formula	system	method	remark	segregation energy from a substitutional site in bulk W (negative if bound) (most stable site) [eV]
F at the bcc W Σ9 (114)[1-10] symmetric tilt GB	1 solute atom per 0.85 nm²	DFT-r2SCAN	this method missed its lab check	-3.48